Simulation summary

compound; symmetry; theory; remark; energy of mixing ΔE_mix (reference states: Al2PAs and Ga2PAs, both in space group R3m) [meV per atom]
ordered Al0.75Ga0.25P0.5As0.5; R3m; PBE; doubtful: the cell and its end members may not have kept one structure; 5.164